SCAN run on monoclinic Cd2Ga8P8SSe [No. 6] (remark: doubtful: it includes the strain energy of another functional's geometry) finished: formation energy referenced to the R3m phases of CdGa4P4S and CdGa4P4Se = 0.193 meV per atom